Computed values

Task: estimate the HSE result for the (100) surface of MgAg3ZnGa (space group P21/m) (14.8 Å film) (remark: doubtful: it includes the strain energy of another functional's geometry).
Answer: surface energy per unit area 0.94 J m-2